Computed values

Task: estimate the PET-OMat-S (machine-learned potential) result for Mn3Ni6InGa2 (space group P-3m1).
Answer: formation energy per atom -0.23 eV atom⁻¹

Task: estimate the PET-OMat-S (machine-learned potential) result for copper at the cadmium position (Cu_Cd) in ZnCdGeSiO6 (space group R3) (1/4 substitution).
Answer: substitutional energy 1.57 eV

Q: What does DFT-PBE give for RhCoAl2 intermetallic (space group P4/mmm) (remark: without LO-TO splitting)?
A: The highest Γ-point phonon frequency is 412 cm⁻¹.

Task: estimate the DFT (LDA) result for Ta2Te2SeS (space group P3m1) (remark: doubtful: it includes the strain energy of another functional's geometry).
Answer: formation energy per atom -0.63 eV atom⁻¹

Q: What does HSE06@PBE give for the (110) surface of indium(III) phosphide (InP) (thickness t = 6.3 Å)?
A: The calculated smallest valence-to-conduction band gap at the same k-point is 1.784 eV.
In experiments on bulk InP (zincblende, F-43m), the band gap is 1.34 eV (300 K).

Task: estimate the DFT-r2SCAN result for bismuth at the tellurium position (Bi_Te) (site 1 of 2) in SnGe2SeTe2 (space group Cm) (1/8 substitution).
Answer: calculated largest energy gap near the Fermi level 0.308 eV and calculated energy gap between occupied and unoccupied states 0.000 eV

Q: What does DFT-PBE give for rutile-type ruthenium(IV) oxide(001) surface (thickness t = 4.7 Å)?
A: The work function is 4.50 eV.
In experiments on RuO2 (P42/mnm), the work function is 5.1 eV.

Task: estimate the DFT-r2SCAN result for neutral hydrogen in an interstitial position (H_i) in copper (Cu) (27 atoms per supercell).
Answer: maximum host-atom displacement 0.040 Å

Task: estimate the DFT-PBE result for the (100) surface of Pt2Pd3 (space group C2/m) (8.1 Å film).
Answer: surface energy 1.55 J m⁻²

Task: estimate the WC result for ordered Mg0.5Zn0.5O(11-20) surface (space group R3m) (thickness t = 4.9 Å).
Answer: electron affinity 3.52 eV

Task: estimate the DFT-PBE result for rock-salt yttrium mononitride.
Answer: lattice parameter a 4.906 Å
Experimentally, it has a = 4.877 Å (NaCl type, 296 K).

Task: estimate the DFT-PBE result for Ru substituting for In (next to 1 As and 3 P) in In3P2As (space group P3m1) (1 in 12) (remark: doubtful).
Answer: net spin magnetisation per cell 0.100 μB and maximum local spin moment 0.041 μB

Q: What does DFT-r2SCAN give for a two-dimensional crystal of ordered GeS0.5Se0.5 (space group P21/m) (layer count 2) (remark: doubtful)?
A: The directional harmonic mean hole mass ⟨1/m_h*⟩⁻¹ is 0.306 m₀.

Q: What does DFT-PBE give for the (110) surface of B2 NiAl (space group Pm-3m) (10.2 Å film)?
A: The DOS within ~0.2 eV of E_F is 0.505 states/eV per atom.

Task: estimate the DFT-r2SCAN result for a two-dimensional crystal of CuScAsCl (space group R3m) (1L).
Answer: net spin moment 0.18 μB/atom

Q: What does DFT-r2SCAN give for Pb6SSe5 (space group P2/m) (remark: doubtful: it includes the strain energy of another functional's geometry)?
A: The formation energy per atom is -0.68 eV atom⁻¹.

Q: What does DFT-PBEsol give for Cd6SeTe5 (space group Cm)?
A: The m_e* is 0.05 m₀.

Task: estimate the DFT-r2SCAN result for Pb2ZrTiO6 (space group P4mm).
Answer: lattice parameter a 5.646 Å and cell length c 4.325 Å

Task: estimate the DFT-PBE result for the (001) surface of Co (space group Fm-3m) (8.8 Å film).
Answer: average nearest-neighbor distance ⟨d_NN⟩ 2.453 Å, distance between the top and bottom atomic planes of the slab 6.949 Å and shortest interatomic distance 2.444 Å

Task: estimate the DFT (LDA) result for ordered Ta0.5Nb0.5N(100) surface (space group Imm2) (thickness t = 4.4 Å).
Answer: average nearest-neighbor distance ⟨d_NN⟩ 2.080 Å, distance between the top and bottom atomic planes of the slab 2.777 Å and shortest interatomic distance 2.025 Å

Q: What does PBE+D3(BJ) give for TaSSe (space group P21/m)?
A: The average interlayer distance d is 6.184 Å.

Task: estimate the DFT-PBEsol result for the (110) surface of zinc-blende HgSe (space group F-43m) (13.0 Å film).
Answer: surface energy 0.20 J m⁻²

Task: estimate the r2SCAN+D3(BJ) result for a two-dimensional crystal of chromium silicon telluride (CrSiTe3) (space group R-3) (layer count 2).
Answer: electron affinity 4.54 eV

Task: estimate the RPBE result for CsRbZn2Br6 (cesium rubidium zinc bromide) (space group P-6m2).
Answer: m_e* 0.36 m₀

Q: What does DFT-PBE give for chlorine at the oxygen position (Cl_O) in rutile titania (space group P42/mnm) (1/16 substitution) (remark: doubtful: it includes the strain energy of another functional's geometry)?
A: The substitutional energy is 2.93 eV.

Task: estimate the PET-OMat-S (machine-learned potential) result for HfZr3Ge2Si6 (space group C2).
Answer: bulk modulus 119 GPa

Q: What does DFT-r2SCAN give for tetragonal IrV(110) surface (thickness t = 9.6 Å) (remark: doubtful: it includes the strain energy of another functional's geometry)?
A: The surface energy is 3.20 J m⁻².

Task: estimate the rigid-ion Morse (force field) result for ordered Sn0.5Si0.5O2 (space group P-421m).
Answer: volume per atom 10.1 A^3/atom

Task: estimate the DFT-PBE result for Nb4TaC5 (space group Amm2).
Answer: crystal density 8.778 g cm⁻³, average nearest-neighbor distance ⟨d_NN⟩ 2.271 Å, lattice parameter a 2.877 Å, unit-cell parameter b 15.24 Å, cell length c 5.286 Å and average distance between C and its 6 nearest neighbours 2.274 Å

Task: estimate the HSE06@PBE result for a (010) slab of ordered In0.5Ga0.5N (roughly 12 angstroms thick, using the ordered phase's crystallographic axes).
Answer: ionization energy 5.86 eV

Q: What does rVV10 give for germanium at the indium position (Ge_In) (4-fold site) in Zn3In2Te6 (zinc indium telluride) (space group P3m1) (1/6 substitution) (remark: doubtful: the moment doesn't fit the electron count, so bands are partly filled on this k-mesh)?
A: The calculated energy gap between occupied and unoccupied states is 0.000 eV.

Q: What does rVV10 give for phosphorus at the sulfur position (P_S) (site 4 of 4) in Sn2S2SeTe (space group P1) (1/8 substitution)?
A: The DOS within ~0.4 eV of E_F is 0.348 states/eV per atom.